DFT results

CaNiGe2 in Cmcm; MACE-MPA-0 (machine-learned potential); shear modulus (Hill average): 33.44 GPa; Young's modulus (Hill average): 87.55 GPa; Poisson's ratio (Hill average): 0.309; longitudinal speed of sound in a polycrystal: 4.737 km/s; transverse speed of sound in a polycrystal: 2.490 km/s; elastic Debye temperature: 311.9 K
Ag2I4BrCl in Pm; PET-OMAD-S+D3(BJ) (machine-learned potential); shear modulus (Hill average): 6.57 GPa; Young's modulus (Hill average): 17.63 GPa; Poisson's ratio (Hill average): 0.343; longitudinal speed of sound in a polycrystal: 2.191 km/s; transverse speed of sound in a polycrystal: 1.072 km/s; elastic Debye temperature: 114.8 K
Mo4IrRhCo2 in P4/mmm; PET-OMat-S (machine-learned potential); shear modulus (Hill average): 114.4 GPa; Young's modulus (Hill average): 298.7 GPa; elastic constant C11: 329.3 GPa; elastic constant C12: 235.6 GPa; elastic constant C13: 191.8 GPa; elastic constant C33: 400.7 GPa
As4 S1 Sc5 in I4/mmm, #139; PET-OMat-S (machine-learned potential); shear modulus (Hill average): 53.25 GPa; Young's modulus (Hill average): 132.6 GPa; elastic constant C11: 152.3 GPa; elastic constant C12: 75.54 GPa; elastic constant C13: 30.90 GPa; elastic constant C33: 199.4 GPa
O1 Sr1 in P63/mmc, #194; MACE-MPA-0 (machine-learned potential); shear modulus (Hill average): 28.94 GPa; Young's modulus (Hill average): 75.90 GPa; energy relative to the rocksalt structure: 47.05 meV/atom; Poisson's ratio (Hill average): 0.311; longitudinal speed of sound in a polycrystal: 5.085 km/s; transverse speed of sound in a polycrystal: 2.662 km/s [experiment: O1 Sr1 (Fm-3m): shear modulus = 58.1 GPa (298 K); O1 Sr1 (cubic, Fm-3m): Young's modulus = 143 GPa (293 K, polycrystal average from single-crystal data), Poisson's ratio = 0.21 (polycrystal, 293 K); O1 Sr1 (rock salt, Fm-3m): longitudinal speed of sound = 5.817 km/s (single crystal, 298 K, Hill average from single-crystal constants, ultrasonic pulse), transverse speed of sound = 3.435 km/s (single crystal, 298 K, Hill average from single-crystal constants, ultrasonic pulse)]
Ba2 I6 Sr1 in P-62m, #189; r2SCAN meta-GGA; shear modulus (Hill average): 10.83 GPa; Young's modulus (Hill average): 28.42 GPa; elastic constant C11: 39.27 GPa; elastic constant C12: 21.92 GPa; elastic constant C13: 18.27 GPa
B3 Co2 in P63/mmc, #194; PET-OMat-S (machine-learned potential); shear modulus (Hill average): 131.9 GPa; Young's modulus (Hill average): 338.7 GPa; elastic constant C11: 353.5 GPa; elastic constant C12: 200.2 GPa; elastic constant C13: 186.0 GPa; elastic constant C33: 521.6 GPa
Hg3 S2 Te3 Zn2 in Imm2, #44; PET-OMat-S (machine-learned potential); shear modulus (Hill average): 16.99 GPa; Young's modulus (Hill average): 45.06 GPa; Poisson's ratio (Hill average): 0.326; longitudinal speed of sound in a polycrystal: 3.151 km/s; transverse speed of sound in a polycrystal: 1.601 km/s; elastic Debye temperature: 172.8 K
Mn1 Pd6 Zr1 in P4/mmm, #123; PET-OMat-S (machine-learned potential); shear modulus (Hill average): 65.10 GPa; Young's modulus (Hill average): 169.9 GPa; elastic constant C11: 201.5 GPa; elastic constant C12: 119.6 GPa; elastic constant C13: 117.9 GPa; elastic constant C33: 194.8 GPa
MgNi2Ga in Pm-3m; MACE-MPA-0 (machine-learned potential); shear modulus (Hill average): 41.11 GPa; Young's modulus (Hill average): 109.6 GPa; highest zone-centre vibration of the computed cell: 301.8 cm⁻¹; energy relative to the Fm-3m order: 13.98 meV/atom; Poisson's ratio (Hill average): 0.333
ordered Rb0.5Na2.5As in P3m1, #156; MACE-MPA-0 (machine-learned potential); shear modulus (Hill average): 9.71 GPa; Young's modulus (Hill average): 23.82 GPa; elastic constant C11: 41.63 GPa; elastic constant C12: 15.97 GPa; elastic constant C13: 7.49 GPa; elastic constant C33: 12.47 GPa
Bi1 Ga1 O6 W1 in P312, #149; HSE06 hybrid DFT; shear modulus (Hill average): 65.54 GPa; Young's modulus (Hill average): 172.0 GPa; elastic constant C11: 283.7 GPa; elastic constant C12: 135.3 GPa; elastic constant C13: 101.0 GPa; elastic constant C33: 180.7 GPa
S3 Sn1 Sr1 in Pm-3m, #221, at 12 GPa; SevenNet-0 (machine-learned potential); shear modulus (Hill average): 39.83 GPa; Young's modulus (Hill average): 107.3 GPa; elastic constant C11: 227.0 GPa; elastic constant C12: 61.88 GPa; elastic constant C44: 23.28 GPa; Poisson's ratio (Hill average): 0.347
Ag1 Cu2 Pt1 in P2/m, #10; MACE-MPA-0 (machine-learned potential); shear modulus (Hill average): 48.51 GPa; Young's modulus (Hill average): 130.8 GPa; Poisson's ratio (Hill average): 0.348; longitudinal speed of sound in a polycrystal: 4.116 km/s; transverse speed of sound in a polycrystal: 1.989 km/s; elastic Debye temperature: 272.6 K
Mg1 Pd2 Zr1 in I-4m2, #119; MACE-MPA-0 (machine-learned potential); shear modulus (Hill average): 25.62 GPa; Young's modulus (Hill average): 70.17 GPa; highest zone-centre vibration of the computed cell: 248.0 cm⁻¹; energy relative to the P4/mmm order: 25.59 meV/atom; Poisson's ratio (Hill average): 0.370; longitudinal speed of sound in a polycrystal: 4.023 km/s
Mg1 Sc2 Se4 in I-4, #82; PET-OMat-S+D3(BJ) (machine-learned potential); shear modulus (Hill average): 8.00 GPa; Young's modulus (Hill average): 21.86 GPa; elastic constant C11: 32.99 GPa; elastic constant C12: 23.98 GPa; elastic constant C13: 24.20 GPa; elastic constant C33: 33.00 GPa